formula	space group	theory	remark	formation energy [eV atom⁻¹]
tetragonal Co3Ni2Si5	No. 123	mBEEF	doubtful: it includes the strain energy of another functional's geometry	-0.35
trigonal IrCoCu2Al6	No. 156	DFT (r2SCAN)	-	-0.53
tetragonal CaTaNbRu3	No. 139	hybrid DFT (HSE06)	doubtful: it includes the strain energy of another functional's geometry	-0.39
hexagonal HfCuZn	No. 189	DFT (PBEsol)	-	-0.24
tetragonal ZrCu4Al8	No. 139	r²SCAN-L	doubtful: it includes the strain energy of another functional's geometry	-0.27
Ti2RuC	P63/mmc	OFR2	-	-0.67
orthorhombic MgSc2Te4	No. 40	MACE-MPA-0 (machine-learned potential)	-	-0.93
CsNaZnS2	C2/c	r²SCAN+D3(BJ)	doubtful: it includes the strain energy of another functional's geometry	-1.28